Computed values

With PET-OMat-S (machine-learned potential), we obtain for the Ti2TaNi2Al5(101) surface (P4/mbm) (5.3 Å film) a surface energy of 1.88 J/m2. With DFT-PBEsol, we obtain for Ga2Se5 (I4/m) a computed widest gap near the Fermi level of 1.677 eV and a computed gap between filled and empty levels of 1.677 eV.